Simulation summary

Calculations on oxygen on a monolayer of Pt on Pt on Pd(111) at +4% strain with r2SCAN (VASP, free layers: 2, k points: 12, layers: 4, spin orbit: False) yield an O adsorption energy at 1/4 ML coverage of -1.61 eV, a differential O adsorption energy from 1/4 to 1/2 ML of -1.08 eV, a work function at 1/4 ML relative to the clean surface of 0.15 eV and a perpendicular O vibrational frequency at 1/4 ML of 414 cm-1.

With r2SCAN (VASP, free layers: 2, k points: 12, layers: 4), we obtain for O adsorbed on monolayer Al on Ag(111) under -4.5% strain an O adsorption energy at 1/4 ML coverage of -4.44 eV, a differential O adsorption energy from 1/4 to 1/2 ML of -4.70 eV, a work function at 1/4 ML relative to the clean surface of -0.22 eV and a perpendicular O vibrational frequency at 1/4 ML of 391 cm-1.

Calculations on O_ads on (0001)-oriented Sc with r2SCAN (our DFT code) yield an O adsorption energy at 1/4 ML coverage of -6.83 eV, a differential O adsorption energy from 1/4 to 1/2 ML of -6.79 eV, an E_ads(O) from 1/2 to 1 ML of -6.76 eV, a work function at 1/4 ML relative to the clean surface of 0.02 eV and a perpendicular O vibrational frequency at 1/4 ML of 271 cm-1.

Calculations on oxygen on Pd(111) at +6% strain with PET-MAD (a learned potential) yield an O adsorption energy at 1/4 ML coverage of -2.50 eV, a differential O adsorption energy from 1/4 to 1/2 ML of -1.99 eV, an E_ads(O) from 1/2 to 1 ML of -0.834 eV and a perpendicular O vibrational frequency at 1/4 ML of 383 cm-1.

Calculations on oxygen on +4%-strained Ti_ML/Os/Pd(111) with PET-MAD (a learned potential) yield an O adsorption energy at 1/4 ML coverage of -7.01 eV, a differential O adsorption energy from 1/4 to 1/2 ML of -6.65 eV, an E_ads(O) from 1/2 to 1 ML of -6.10 eV and a perpendicular O vibrational frequency at 1/4 ML of 509 cm-1.

With r2SCAN (VASP, four layers), we obtain for O adsorbed on monolayer Re on Os(0001) under +2% strain an O adsorption energy at 1/4 ML coverage of -3.78 eV, a differential O adsorption energy from 1/4 to 1/2 ML of -3.60 eV, a work function at 1/4 ML relative to the clean surface of -0.092 eV and a perpendicular O vibrational frequency at 1/4 ML of 546 cm-1.

Calculations on an oxygen adlayer on a Pt(111) slab strained by +10% with PET-MAD (a learned potential) yield an O adsorption energy at 1/4 ML coverage of -2.80 eV, a differential O adsorption energy from 1/4 to 1/2 ML of -2.32 eV, an E_ads(O) from 1/2 to 1 ML of -1.29 eV and a perpendicular O vibrational frequency at 1/4 ML of 332 cm-1.

With HSE06 (our DFT code), we obtain for oxygen on a monolayer of Ti on W(110) an O adsorption energy at 1/4 ML coverage of -6.28 eV and a work function at 1/4 ML relative to the clean surface of -0.22 eV.